bilayer H-MoTe2 with 3R-type AbA BcB stacking, layers pressed together at 2 GPa, registry given from bottom to top, anions as capital letters by DFT (LDA) (remark: not checked against measurements) → valence-band maximum (VBM) vs. vacuum above the slab -4.851 eV, energy of the conduction band bottom with the top-side vacuum level set to zero -4.142 eV
diamond cubic Si in Fd-3m, Tc on Si's site, in its lowest form at each charge by DFT (r2SCAN) → V_rel (q = -1, EF = VBM) -0.6 Å³, relaxation volume in charge state -1 with the Fermi level at the conduction band minimum 2.2 Å³, formation energy shift per percent of tensile biaxial (001) strain, q = -1, at EF = EV 5 meV/%, strain sensitivity of the charged-state formation energy at the VBM, q = -1, uniaxial tensile stress along [110], signed per unit tensile strain 2 meV/%
bond scission in Mo(NH2)Br* to give MoBr* and NH2* on a β-Mo2N(001) slab terminated by Mo and N atoms by rev-vdW-DF2 (remark: this method puts whole depositions too far uphill; the program warned about an electronic state) → reaction energy with each species adsorbed separately 0.70 eV
a-In–Ga–Zn–O with cation ratio In:Ga:Zn = 1:1:4, O atom (neighbours Ga at 1.94 Å (which has 4 O), Zn at 2.00 Å (4 O), Zn at 2.03 Å (4 O), Zn at 2.09 Å (4 O); 2.73 Å from the defect) at an O vacancy (charge +1; the missing O was bonded to 1 In, 1 Ga and 2 Zn; nearest metals Ga at 1.8 Å, Zn at 2.2 Å, In at 2.5 Å, Zn at 2.6 Å and Zn at 3.2 Å) by HSE06 on r²SCAN geometries (remark: not checked against measurements; a learned potential made the glass; this form is never the stable one in HSE06) → ¹⁷O isotropic hyperfine coupling constant -59.2 MHz, principal ¹⁷O HFCC (smallest in magnitude) -46.7 MHz, intermediate-magnitude ¹⁷O A-tensor principal component -46.9 MHz, ¹⁷O hyperfine principal value (largest in magnitude) -83.8 MHz
amorphous SiO2 with 4.1 OH/nm², tricarbonyl(trimethylenemethane)ruthenium adsorbed on a full inhibitor layer of 1,2,4-triazole (bound by triazole + OH* → C2H2N3* + H2O; 3.4 per nm²), less one molecule per cell,, 1.45 nm² supercell by r²SCAN+rVV10 (remark: not checked against measurements; one patch of a glass that a learned potential made; the slab has a lower form) → molecular adsorption energy (negative if bound) -0.66 eV
amorphous InGaZnO4 (cooled at 270 K/ps), In atom (bonded to 5 O; 3.85 Å from the defect) at interstitial H (charge -1; as H on metal; nearest metals Ga at 1.6 Å, Zn at 2.3 Å, Zn at 2.5 Å, In at 3.1 Å and Ga at 3.1 Å) by DFT (r2SCAN) (remark: such values missed their lab check, which had only other elements; a learned potential made the glass; usually not the lowest form at this charge) → nuclear quadrupole interaction constant C_Q(¹¹⁵In) -280 MHz, EFG asymmetry parameter η 0.83
B2 AuMg, (111) single crystal, in-plane transport perpendicular to [10-1], fully diffuse surface scattering (p = 0) by r²SCAN + a Boltzmann size-effect model (remark: not checked against measurements; its bulk resistivity comes from a calculation that missed its lab check) → resistivity at 295 K for a film thickness of 5 nm 15.9 μΩ cm, resistivity at 295 K for a film thickness of 10 nm 10.8 μΩ cm, resistivity at 295 K for a film thickness of 20 nm 8.17 μΩ cm
amorphous Al2O3 with 7.2 OH groups/nm², Hf atom (bonded to 4 O, and to 3 O of the surface) of intact adsorbed Hf(OMe)4, coverage 0.90 × 10¹⁴ cm⁻² by r²SCAN on r²SCAN+rVV10 geometries (remark: one small patch, and a learned potential made the glass; the surface is metastable, as it has a lower form; partly dissociated, with a bond stretched by over 18%; a bond of the surface opens) → initial-state Bader charge of Hf (no core hole) 2.65 e, net Bader charge of the core-ionized hafnium atom, core-hole charge included 2.76 e, increase in the adsorbate's Bader electron population with the core hole (an overestimate of the charge transfer) 0.32
Ge(111), with one H on each top Ge atom, band of the Ge-H stretch of GeH bonded to three Ge (9 modes per cell), 1.2 nm² cell by rev-vdW-DF2 → intensity-weighted average harmonic wavenumber 1964 cm^-1
ZrO2 (polar orthorhombic, Pca2_1) co-doped with La on 3.12% and Gd on 3.12% of cation sites, with charge-compensating vacancies on 1.56% of the O sublattice, fully relaxed, one Zr30LaGdO63 special quasirandom structure (SQS), single-domain, x_1 along the long axis and x_3 along P, with P referenced to fluorite by r²SCAN+rVV10 (remark: not checked against measurements) → elastic tensor component C44 83 GPa, elastic tensor component C55 81 GPa, elastic tensor component C66 112 GPa
gaseous SeCl(SMe), name: chloro(methanethiolato)selenium by ωB97X-D3(BJ) → zero point energy (ZPE) 1.114 eV, harmonic frequency of the softest vibrational mode 86 cm^-1, maximum harmonic vibrational wavenumber 3186 cm^-1
gas-phase dissociation W(SiMe3)F5 → W(SiMe3)F4 + F by ωB97M-V//ωB97X-D3(BJ) (remark: not checked against measurements) → bond cleavage energy at 0 K 4.23 eV
a-In–Ga–Zn–O with cation ratio In:Ga:Zn = 5:1:3, O atom (bonded to 2 In and 1 Ga; 3.40 Å from the defect) at an O vacancy (charge +2; the missing O was bonded to 2 In and 1 Zn; nearest metals Zn at 2.0 Å, In at 2.4 Å, In at 2.5 Å, In at 3.4 Å and In at 3.5 Å) by DFT (r2SCAN) (remark: such values missed their lab check; a learned potential made the glass) → ¹⁷O quadrupolar coupling constant C_Q 5.20 MHz, EFG asymmetry parameter η 0.61
Ge–H bond cleavage in the germanium cluster model GeH(GeH3)(OH)-H by HF2⁻ in aqueous solution, microsolvated by 3 additional H2O, c(etchant) = 1 mol/L, direct path without an adduct by r²SCAN-D4/SMD//B3LYP-D4 (remark: this method missed its lab check; the change with temperature is unreliable; ωB97M-V's barriers for Ge and SiGe are far above those from measured etch rates) → per-bond log10 TST rate (rate in s⁻¹) for 1 M etchant at T = 80 °C -3.3
wurtzite Al0.75Sc0.25N in which Ca replaces 18.8% of the cations and 6.25% of the N sites are left vacant for charge compensation, cell and ions relaxed to zero stress, single Al27Sc12Ca9N45 SQS cell by r²SCAN+rVV10 → average Bader charge of Al 2.47 e, average Bader charge of Ca 1.43 e, average Bader charge of Sc 1.88 e, average Bader charge of N -2.27 e
Al (aluminum) in No. 225, (111) cleavage through a layer of substitutional V on Al sites, Γ_V = 3.63 nm⁻² (1 per 4 primitive 2D cells), cell charge q = 0, cleaved between atomic planes spaced by 2.30 Å by RPBE on rescaled r²SCAN geometries (remark: the same calculation in r2SCAN missed its lab check) → change in relaxed cleavage energy per vanadium atom (energy of segregation from the crystal to the cleaved surface, negative means embrittlement) 0.40 eV, change in relaxed work of separation ΔW_sep/W_sep,0 relative to the pure crystal 14.7 %